First-principles data

compound  case  method  remark  result
B on Si's site near the interface of Si3N4 on Si(001)  0.7 Å into the Si from interface 1  HSE06  one site in one model; includes a wider rearrangement of the stack; this method missed its lab check  (+1/0) charge transition level above the Si VBM 0.36 eV; (0/-1) charge transition level above the Si VBM 0.56 eV
diamond cubic silicon  Ni$_\text{i}$-Zn$_\text{Si}$ complex, most stable configuration of each charge state  HSE06  -  P$_{min}$ (q = -1, E$_{F}$ at VBM), lowest principal value of the elastic dipole tensor P$_{ij}$ (P > 0 for expansion) 1.5 eV; intermediate principal value of the elastic dipole tensor (positive = expansive) for charge state -1, Fermi level at the VBM 6.3 eV; P$_{max}$(q = -1, E$_{F}$ = E$_{VBM}$), largest eigenvalue of the elastic dipole tensor (positive = expansion) 8.0 eV
a-CaMgSi$_{2}$O$_{6}$  reaction Ca-O + NH3 → Ca-NH2 + H-O of one molecule with one Ca-O bond, at one 2.36 Å bond picked as typical, with the attacked Ca bonded to 6 O, and the leaving O to 1 Si, 1 Mg and 1 Ca at angles of 104° and 129° to the bond, at the transition state  r²SCAN+rVV10  a learned potential made the glass; other bonds change too; the attacked bond doesn't fully break  imaginary vibrational frequency with the remaining glass atoms frozen 107 cm⁻¹; distance of the departing oxygen atom from the attacked calcium atom 2.59 Å; distance of the molecule's nitrogen atom from the attacked calcium atom 2.41 Å; separation between the incoming molecule's N and the transferred H 1.96 Å; interatomic distance between the departing O and the migrating H 1.04 Å
4H-silicon carbide  O$_\text{C}$-N$_\text{C}$ complex, at two h-type C lattice sites, spin moment 1 μB in the +2 charge state and 0 μB in the +1 charge state, the +1 state being metastable rather than the lowest-energy form  DD-r²SCAN  the pair isn't bound at some charges; other motions may carry the capture; such barriers missed their lab check, and real ones can be far lower  Marcus electron-capture barrier, q = +2 0.10 eV